First-principles data

Fm-3m HoTe(100) grown on Pnma TiB(001) | r2SCAN+rVV10 | work of separation 2.07 J/m² | shortest distance across 2.49 Å | contact potential -0.47 eV
Ti<sub>4</sub>P<sub>3</sub> deposited on O-terminated diamond(001) | r2SCAN with HSE06 band edges (remark: this method failed its lab check) | electron barrier 3.01 eV | hole barrier 2.29 eV